Computed values

Formula; Case; Theory; Remark; Change in ideal tensile strength relative to the clean grain boundary [%]
Pb-substituted Σ7 (321)[-111] symmetric tilt GB of fcc Al; lead at an areal density of one atom per 0.30 nm² of interface, tensile loading normal to the interface at 0 K, no transverse strain allowed, 52-site bicrystal with a minimum width of 4.9 Å and interfaces 14 Å apart; RPBE; "not checked against measurements; the boundary with Pb rearranged before its highest stress"; -30.7